Relaxed structures from a DFT study of one Ca atom on free-standing monolayer 1H-WSe2 with two neighbouring empty Se columns

They can include metastable forms and reference structures, such as a clean host or a free molecule. Learned potentials proposed many of the starting structures, and made any amorphous part.

A slab (CaSe50W27), relaxed in r2SCAN+rVV10:
78
Lattice="14.8463 8.5715 0 -14.8463 8.5715 0 0 0 17" pbc="T T F"
Se -5.758 4.292 6.448
Se 12.571 7.322 6.383
Se 7.456 9.983 6.446
Se 10.836 10.021 6.436
Se 5.788 12.839 6.442
Se 2.479 12.887 6.429
Se 0.761 4.118 6.502
Se -2.43 4.188 6.459
Se 4.053 4.186 6.496
Se -10.851 7.131 6.455
Se -4.114 7.145 6.464
Se -0.828 7.112 6.477
Se 2.452 7.078 6.478
Se 5.773 7.102 6.47
Se -7.461 7.157 6.463
Se 9.133 7.162 6.454
Se -12.716 9.783 6.501
Se -9.175 9.985 6.487
Se -5.773 10.02 6.473
Se -2.439 10.048 6.468
Se 0.822 10.005 6.468
Se 4.127 9.971 6.454
Se -7.423 12.847 6.469
Se -4.04 12.929 6.465
Se -0.709 13.01 6.453
W 14.023 8.554 7.984
W -2.303 2.253 8.097
W -7.424 5.233 8.111
W -4.104 5.215 8.116
W -0.833 5.176 8.137
W 2.423 5.16 8.15
W 5.749 5.189 8.13
W 9.112 5.259 8.114
W -12.613 7.79 8.122
W -9.149 8.076 8.127
W -5.782 8.097 8.122
W -2.466 8.113 8.127
W 0.819 8.079 8.131
W 4.116 8.063 8.125
W 7.456 8.082 8.115
W 10.836 8.131 8.088
W -10.872 10.844 8.149
W -7.456 10.941 8.128
W 5.792 10.931 8.11
W -4.093 11.002 8.121
W -0.786 11.034 8.118
W 2.483 10.954 8.112
W 9.115 10.954 8.103
W 4.13 13.794 8.107
W -2.361 13.971 8.09
W 0.991 14.028 8.076
W 0.534 2.208 8.167
Se 12.644 7.389 9.739
Se -0.699 13.061 9.75
Se -2.447 4.178 9.775
Se 0.75 4.158 9.817
Se 4.074 4.199 9.786
Se -5.761 4.283 9.77
Se -10.845 7.101 9.788
Se -7.456 7.143 9.777
Se -4.117 7.136 9.779
Se -0.834 7.12 9.787
Se 2.458 7.099 9.793
Se 5.784 7.114 9.775
Se 9.153 7.169 9.763
Se -12.652 9.793 9.821
Se -9.148 9.976 9.78
Se -5.766 10.02 9.774
Se 0.827 10.016 9.775
Se 4.131 9.985 9.777
Se 7.462 9.99 9.77
Se 10.834 10.019 9.756
Se -2.442 10.055 9.777
Se 5.786 12.837 9.774
Se -7.407 12.854 9.778
Se -4.026 12.948 9.751
Se 2.472 12.902 9.766
Ca 0.563 15.948 10.617

A slab (CaSe50W27), relaxed in r2SCAN+rVV10:
78
Lattice="14.8463 8.5715 0 -14.8463 8.5715 0 0 0 17" pbc="T T F"
Se -2.423 4.263 6.433
Se -0.812 7.154 6.445
Se -2.452 10.025 6.449
Se 0.86 10.001 6.45
Se -0.73 12.934 6.438
Se -2.204 15.782 6.384
Se 0.772 4.17 6.458
Se 4.082 4.196 6.49
Se -5.749 4.27 6.471
Se -7.469 7.145 6.48
Se -4.126 7.148 6.456
Se 2.489 7.093 6.466
Se 5.812 7.123 6.475
Se -10.88 7.164 6.507
Se 9.197 7.169 6.467
Se -12.71 9.802 6.505
Se -9.172 9.978 6.498
Se -5.788 10.009 6.473
Se 4.152 9.998 6.466
Se 7.504 9.997 6.471
Se 10.935 10.013 6.456
Se -7.411 12.852 6.472
Se -4.059 12.887 6.455
Se 2.432 12.936 6.462
Se 5.766 12.86 6.479
W -0.41 16.424 7.983
W 0.464 2.315 8.126
W -2.179 2.403 8.08
W -7.418 5.231 8.134
W -4.097 5.234 8.115
W -0.813 5.241 8.11
W 2.442 5.172 8.13
W 5.769 5.205 8.13
W -5.784 8.093 8.127
W -2.462 8.111 8.113
W 0.842 8.088 8.114
W 4.143 8.078 8.125
W 7.502 8.087 8.123
W 10.939 8.101 8.092
W -7.456 10.945 8.132
W 5.815 10.941 8.129
W 9.186 10.935 8.121
W -4.098 10.976 8.117
W -0.781 10.977 8.105
W 2.485 10.972 8.118
W -5.715 13.822 8.116
W 4.086 13.825 8.139
W -2.368 13.877 8.09
W 0.819 14.014 8.099
W 3.978 2.297 8.151
W -12.649 7.924 8.172
W -9.145 8.08 8.153
Se -2.107 15.813 9.741
Se 2.181 1.283 9.825
Se 0.75 4.191 9.792
Se 4.087 4.223 9.783
Se -5.737 4.269 9.778
Se -2.415 4.25 9.769
Se -10.849 7.132 9.82
Se -7.448 7.14 9.796
Se -4.112 7.145 9.779
Se 2.48 7.105 9.78
Se 5.815 7.129 9.777
Se -0.814 7.154 9.777
Se 9.221 7.171 9.754
Se -9.151 9.991 9.79
Se -5.772 10.013 9.777
Se -2.443 10.028 9.772
Se 0.85 10.002 9.773
Se 4.143 10 9.781
Se 7.508 9.991 9.779
Se 10.984 9.996 9.753
Se -7.396 12.862 9.78
Se -4.042 12.902 9.765
Se -0.732 12.934 9.758
Se 2.415 12.925 9.778
Se 5.769 12.851 9.789
Ca -0.727 1.061 10.616

A slab (CaSe50W27), relaxed in r2SCAN+rVV10:
78
Lattice="14.8463 8.5715 0 -14.8463 8.5715 0 0 0 17" pbc="T T F"
Se 0.804 4.128 6.321
Se 4.15 4.303 6.294
Se -9.03 10 6.303
Se 2.563 12.856 6.336
Se -5.742 4.318 6.386
Se -2.423 4.268 6.357
Se -0.795 7.14 6.362
Se 2.502 7.081 6.394
Se -10.895 7.2 6.381
Se -7.459 7.19 6.406
Se -4.103 7.17 6.368
Se 5.841 7.16 6.377
Se 9.184 7.209 6.409
Se 12.582 7.315 6.409
Se -13.976 9.049 6.387
Se -5.708 10.048 6.378
Se -2.407 10.047 6.372
Se 0.877 10.004 6.374
Se 4.177 9.989 6.379
Se 7.49 10.03 6.39
Se 10.848 10.046 6.397
Se -7.356 12.89 6.394
Se 5.805 12.883 6.39
Se -4.003 12.957 6.414
Se -0.694 12.991 6.413
W -2.313 2.405 8.049
W 0.283 2.39 8.021
W 2.506 5.107 8.02
W -0.777 5.223 8.027
W -7.402 5.264 8.047
W -4.088 5.268 8.039
W 5.781 5.254 8.031
W -12.746 7.528 8.022
W -5.748 8.137 8.037
W -2.44 8.117 8.029
W 0.849 8.085 8.028
W 4.175 8.079 8.036
W -9.153 8.189 8.04
W -7.39 10.949 8.034
W 2.531 10.937 8.047
W -4.045 11.011 8.043
W -0.746 10.976 8.038
W -10.468 11.095 8.019
W 1.084 13.843 8.043
W 9.152 5.297 8.055
W 7.489 8.125 8.054
W 10.856 8.159 8.085
W 13.894 8.614 8.118
W 5.817 10.964 8.051
W 9.135 10.994 8.058
W 4.139 13.827 8.058
W -2.347 13.948 8.073
Se 1.039 0.625 9.709
Se 0.815 4.14 9.713
Se -5.737 4.333 9.709
Se -2.414 4.285 9.716
Se 4.139 4.291 9.748
Se -0.793 7.136 9.69
Se 2.496 7.069 9.657
Se 5.824 7.147 9.703
Se -10.898 7.212 9.7
Se -7.456 7.199 9.677
Se -4.098 7.175 9.7
Se 9.152 7.197 9.72
Se -5.716 10.045 9.696
Se -2.412 10.026 9.696
Se 0.875 9.977 9.699
Se 4.174 9.974 9.711
Se 7.483 10.029 9.718
Se 10.841 10.076 9.734
Se -7.376 12.881 9.686
Se -4.026 12.929 9.702
Se -0.711 12.909 9.701
Se 5.814 12.883 9.715
Se 12.529 7.286 9.823
Se -9.045 10.015 9.755
Se 2.565 12.845 9.769
Ca 0.405 15.286 10.706

A slab (CaSe50W27), relaxed in r2SCAN+rVV10:
78
Lattice="14.8463 8.5715 0 -14.8463 8.5715 0 0 0 17" pbc="T T F"
Se 0.764 0.524 6.548
Se -2.411 4.347 6.543
Se 4.175 4.375 6.467
Se 5.855 7.208 6.55
Se -9.005 10.003 6.475
Se -5.711 10.023 6.549
Se -4.025 12.881 6.547
Se -0.711 12.887 6.529
Se -2.275 15.753 6.511
Se 0.83 4.053 6.63
Se -5.75 4.329 6.575
Se -0.77 7.115 6.585
Se 2.506 7.092 6.599
Se -7.48 7.192 6.61
Se -4.104 7.177 6.568
Se 9.198 7.207 6.556
Se -10.958 7.281 6.6
Se -2.4 10 6.562
Se 0.887 9.987 6.571
Se 4.165 10.023 6.566
Se 7.496 10.069 6.563
Se 10.921 10.061 6.581
Se -7.348 12.898 6.563
Se 2.472 12.921 6.568
Se 5.74 12.928 6.594
W -2.292 2.568 8.246
W 4.47 2.604 8.167
W 2.548 5.136 8.234
W -7.425 5.266 8.239
W -4.108 5.289 8.24
W 5.821 5.307 8.206
W -5.755 8.139 8.231
W -2.43 8.098 8.238
W 0.862 8.086 8.24
W 4.182 8.11 8.227
W 10.897 8.129 8.207
W -9.182 8.197 8.234
W 7.521 8.156 8.211
W -7.364 10.953 8.211
W -4.051 10.971 8.214
W -0.749 10.963 8.227
W 2.514 10.968 8.237
W 5.806 10.99 8.233
W 9.162 10.995 8.227
W -2.34 13.826 8.206
W -5.669 13.857 8.202
W 0.843 13.889 8.232
W -0.498 16.242 8.216
W 0.112 2.275 8.276
W -0.772 5.214 8.263
W -12.796 7.713 8.275
W 4.06 13.9 8.256
Se 7.51 4.335 9.846
Se 0.849 4.073 9.93
Se -5.752 4.318 9.895
Se -0.775 7.139 9.911
Se 2.518 7.099 9.87
Se -7.472 7.196 9.862
Se -4.111 7.184 9.905
Se 5.87 7.203 9.876
Se 9.199 7.199 9.854
Se -10.925 7.28 9.948
Se -5.708 10.04 9.886
Se -2.41 10.018 9.888
Se 0.88 9.994 9.898
Se 4.169 10.015 9.898
Se 10.909 10.036 9.873
Se 7.502 10.05 9.883
Se -4.03 12.889 9.863
Se -0.733 12.894 9.913
Se 2.454 12.91 9.915
Se 5.754 12.912 9.892
Se -2.308 15.735 9.893
Se 0.577 0.433 10.038
Se -2.435 4.341 9.956
Se 4.213 4.383 9.957
Se -8.992 10.026 9.955
Ca 2.948 1.796 10.533

A slab (CaSe50W27), relaxed in r2SCAN+rVV10:
78
Lattice="14.8463 8.5715 0 -14.8463 8.5715 0 0 0 17" pbc="T T F"
Se 5.795 7.328 6.716
Se -5.574 9.939 6.718
Se -2.387 4.226 6.787
Se -5.717 4.304 6.804
Se 4.078 4.393 6.823
Se -7.377 7.138 6.836
Se -4.028 7.109 6.806
Se -0.763 7.085 6.83
Se 2.48 7.165 6.843
Se 9.088 7.155 6.8
Se 12.446 7.232 6.757
Se -14.073 8.98 6.788
Se -8.975 9.899 6.817
Se -2.361 10.023 6.805
Se 0.865 10.042 6.808
Se 10.828 10.02 6.797
Se 4.142 10.082 6.803
Se 7.473 10.078 6.8
Se -4.075 12.905 6.82
Se 2.519 12.934 6.778
Se 5.775 12.933 6.824
Se -0.711 13.01 6.821
Se 0.845 4.04 6.866
Se -10.91 7.277 6.885
Se -7.489 12.817 6.887
W 0.21 2.215 8.526
W -2.335 2.379 8.477
W -0.773 5.15 8.501
W -7.37 5.243 8.478
W -4.05 5.212 8.476
W 2.421 5.255 8.516
W 9.071 5.25 8.458
W 5.699 5.589 8.468
W -12.865 7.575 8.511
W -9.051 8.044 8.513
W -5.658 8.084 8.475
W -2.397 8.09 8.474
W 0.847 8.132 8.48
W 10.763 8.106 8.46
W 4.161 8.187 8.477
W 7.446 8.166 8.458
W 13.777 8.486 8.474
W -7.136 10.717 8.467
W -4.025 10.958 8.459
W -0.748 11.028 8.468
W 2.502 11.005 8.477
W 5.801 11.016 8.473
W 9.138 10.986 8.465
W -9.536 11.624 8.537
W -2.404 13.91 8.463
W 1.026 13.919 8.484
W 4.104 13.881 8.497
Se -7.527 12.795 10.04
Se -5.715 4.292 10.139
Se -7.336 7.111 10.139
Se -4.026 7.111 10.142
Se -0.771 7.109 10.14
Se 2.478 7.213 10.138
Se 9.083 7.155 10.118
Se -2.366 10.033 10.125
Se 10.818 10.011 10.134
Se 0.856 10.05 10.14
Se 4.147 10.083 10.147
Se 7.481 10.069 10.127
Se -4.08 12.9 10.101
Se 5.792 12.916 10.142
Se -0.726 13.006 10.123
Se 0.838 4.064 10.192
Se -2.412 4.219 10.183
Se 4.097 4.507 10.247
Se 12.418 7.219 10.165
Se -10.899 7.265 10.162
Se 5.813 7.345 10.21
Se -5.551 9.944 10.206
Ca -11.757 10.315 10.238
Se 2.504 12.918 10.194
Se -14.206 8.874 10.284
Se -8.859 9.859 10.252
